1. Mn2 cluster adsorbed on clean GaAs(110), adsorbed without reacting with the surface: DFT-PBEsol (remark: the same calculation in r2SCAN+rVV10 missed its lab check; an atom lies within the surface; the heaped form may be barely stable, or a saddle) energy of the heaped or upright form relative to the flat-lying form -0.45 eV